crystal	case	theory	remark	result
amorphous Al2O3 with 7.2 OH/nm²	reaction O-H* + GaCl3 → O-GaCl2* + HCl at a full inhibitor layer of (dimethylamino)trimethylsilane (bound by SiMe3(NMe2) + H* → SiC3H9* + C2H7N; 2.7 per nm²), 1.11 nm² supercell	r2SCAN+rVV10	one patch of a glass that a learned potential made; the slab has a lower form	reacting H–Cl bond distance at the saddle point 1.50 Å; reacting Ga–O bond distance at the saddle point 1.96 Å; reacting O–H bond distance at the saddle point 1.26 Å; reacting Ga–Cl bond distance at the saddle point 3.06 Å
amorphous Ta2O5 with 4.7 OH/nm²	reaction O-H* + HfCl4 → O-HfCl3* + HCl at a full inhibitor layer of acetic acid (bound by AcOH + OH* → C2H3O2* + H2O; 3.9 per nm²), less one molecule per cell,, 1.27 nm² supercell	r2SCAN+rVV10	one patch of a glass that a learned potential made; the slab has a lower form	reacting H–Cl bond distance at the saddle point 1.39 Å; reacting Hf–O bond distance at the saddle point 2.07 Å; reacting O–H bond distance at the saddle point 1.49 Å; reacting Hf–Cl bond distance at the saddle point 2.88 Å
amorphous SiO2 with 4.1 OH/nm²	reaction O-H* + HfCl4 → O-HfCl3* + HCl at a full inhibitor layer of pivalic acid (bound by tBuCOOH + OH* → C5H9O2* + H2O; 2.8 per nm²), 1.45 nm² supercell	r2SCAN+rVV10	one patch of a glass that a learned potential made; the slab has a lower form	reacting H–Cl bond distance at the saddle point 1.38 Å; reacting Hf–O bond distance at the saddle point 2.09 Å; reacting O–H bond distance at the saddle point 1.51 Å; reacting Hf–Cl bond distance at the saddle point 2.72 Å
amorphous HfO2 with 6.7 OH/nm²	reaction O-H* + MoCl5 → O-MoCl4* + HCl at a full inhibitor layer of butylphosphonic acid (bound by BuPO3H2 + OH* → PC4H10O3* + H2O; 3.3 per nm²), 1.19 nm² supercell	r2SCAN+rVV10	an unconfirmed saddle; one patch of a glass that a learned potential made	reacting H–Cl bond distance at the saddle point 1.40 Å; reacting Mo–O bond distance at the saddle point 1.76 Å; transition-state O···H separation, minimum of 3 reacting pairs 0.97 Å; TS O–H distance (reacting, longest of 3) 3.68 Å; reacting Mo–Cl bond distance at the saddle point 4.29 Å